We ran DFT (r2SCAN) on orthorhombic CuScO₃ in Pnma and found that its decomposition energy (negative if stable) is 55 meV/atom. When triclinic NiFeHfTi₂Mo₁₇S₃₉ in P1 is calculated with DFT (r2SCAN), the decomposition energy (negative if stable) is 89 meV/atom. When trigonal Mg₂Ga₄O₂S₅Cl₂ in P3̄m1 is calculated with r2SCAN+rVV10, the decomposition energy (negative if stable) is 77 meV/atom. We ran r2SCANh on Sn7Ge15IrO44(PO4) in P1 and found that its decomposition energy (negative if stable) is 91 meV/atom. When Sn2GeS3 in Pnma is calculated with r2SCAN+rVV10, the decomposition energy (negative if stable) is 23 meV/atom and the crystal binding energy relative to isolated atoms is 3.77 eV atom⁻¹. When rhombohedral RbHfAsSe in R3m is calculated with DFT (r2SCAN) (remark: with spin-orbit coupling), the decomposition energy (negative if stable) is 51 meV/atom. We ran DFT (r2SCAN) on monoclinic ordered Mg₄.₅Hg₀.₅Al₂Se₈ in C2 and found that its decomposition energy (negative if stable) is 28 meV/atom. When monoclinic KNa₃Nb₂SbAsO₁₂ in C2/m is calculated with DFT (r2SCAN), the decomposition energy (negative if stable) is 98 meV/atom.